Simulation summary

[RPBE//r²SCAN+rVV10] diamond(111) bearing one H atom on each of its top C atoms, etch step (*C)3CH + NF2(g) → (*C)3C• + NHF2(g) (NF2• taking H), in-plane cell area of 0.88 nm² (remark: not checked against measurements; a state is metallic, and so sensitive to the k-mesh): adsorption energy of the pre-reaction complex (negative if exothermic) = 0.02 eV
[HSE06//r²SCAN+rVV10] fluorinated anatase TiO2(001) (4.7 nm⁻² terminal F) after O→F exchange of 2.3 O nm⁻², 2 F per O, cell area 1.28 nm² (remark: a rebuilt layer, which a real surface needn't reach): highest occupied state of the slab's upper half relative to the vacuum level = -9.70 eV, E_CBM − E_vac for the slab's top half = -5.82 eV
[r2SCAN] amorphous oxide with a metal composition of In:Ga:Zn = 1:1:4, O atom (neighbours Ga at 1.85 Å (which has 4 O), Zn at 1.91 Å (4 O), In at 2.11 Å (5 O)), pristine, quenched model 5 (remark: not checked against measurements; a learned potential made the glass): initial-state O 1s core-level binding energy shift relative to the O average in the defect-free film = -0.46 eV
[r²SCAN+rVV10] shorted capacitor of wurtzite Al0.67Sc0.33N (0001) on Pt(111) and under W-ended WN(0001), 8 cation planes thick, ordered alloy with zigzag chains of the rarer cation, fcc Pt and NiAs-type WN strained to fit the film, abrupt single-domain model, polarized toward the top interface (remark: the same calculation in HSE06 missed its lab check): electron barrier Φ_e at the interface with negative bound polarization charge = 1.81 eV, electron barrier height for polarization directed toward the interface = 1.50 eV, hole injection barrier at the electrode from which the polarization points away = 1.42 eV, Schottky barrier for holes Φ_Bp (P toward the contact) = 1.74 eV
[RPBE] one Nb adatom at the A step of Ru(0001), the step with a square microfacet (remark: the same calculation in r2SCAN+rVV10 missed its lab check on metal adatoms): E_ads(step foot) relative to the gas-phase atom (negative = exothermic) = -7.155 eV
[HSE06 ΔSCF] heterostructure of SiO2 on 4H-SiC with (11-20) substrate orientation, C atom (bonded to 1 C at 1.57 Å and 3 Si at 1.93 to 1.95 Å; 1.7 Å from the defect's centre; 3.9 Å into the 4H-SiC from the interface) at a Si vacancy (charge +1; spin moment 1 μB; 5.3 Å into the 4H-SiC from the interface) in a stack (remark: atoms' shifts narrowly missed their lab check; one small model of the interface; the mean of any spin-split line; atoms move off their sites): defect-induced shift in the C 1s binding energy of the same atom = 1.07 eV
[PBEsol] 2H-tungsten diselenide, pair made of a hydrogen interstitial defect and a substitutional rhenium impurity at the tungsten site, 2H polytype, at the measured lattice, charge +1, C2v symmetry, local vibrational mode: the 3rd highest of 3: vibrational wavenumber in the harmonic approximation using a cell with 72 sites and a single k point = 788 cm^-1
[r²SCAN+rVV10//rev-vdW-DF2] splitting of Al(C2H5)* into Al* and C2H5* on the Al-terminated (10-11) facet of Ni2Al3 (remark: the same calculation in rev-vdW-DF2 missed its lab check; the barrier may be too low, as DFT didn't follow the whole path): E_TS − E_IS, with the adsorbed reactant as initial state = 0.79 eV